formula  symmetry  system  theory  result
La2ScGe2  Immm  -  DFT-LDA  DOS within ~0.2 eV of EF 0.875 states/eV per atom
GaAl2Sb3  P3m1  at 4 GPa  PET-OMAD-S (machine-learned potential)  average volume per atom 27.0 Å³ per atom
tetragonal Cu2CdTiS4  I-42m, #121  -  PET-MAD-S 1.6 (machine-learned potential)  lowest q = 0 optical phonon frequency ν_opt (minus sign if imaginary) 58.01 cm⁻¹
trigonal MnHfN2  P3m1, #156  in the unit cell of ZnHfN2  r2SCAN meta-GGA  lowest q = 0 optical phonon frequency ν_opt (minus sign if imaginary) 105.9 cm⁻¹
tetragonal GaAlP2  P-4m2, #115  -  r2SCAN meta-GGA  average volume per atom 20.4 Å³ per atom
rhombohedral CoPtNiSi3  R3m, #160  -  optB88-vdW  DOS within ~0.2 eV of EF 0.507 states/eV per atom
monoclinic AgIn  P21/m, #11  -  HISS  calculated energy gap 0.00 eV
rhombohedral B5N2As2Sb  R3m, #160  -  r2SCAN meta-GGA  mass density 5.079 g/cm3; ⟨dNN⟩ 1.819 angstrom; a-axis lattice constant 3.205 angstrom; c 38.98 angstrom; mean bond length between the N site and its 4 nearest neighbours 1.827 angstrom